Simulation summary

Compound; Symmetry; Method; Average distance from the B site to the atoms in its nearest-neighbour shell [angstrom]
B3AlN2As2; Cm; PBEsol; 1.769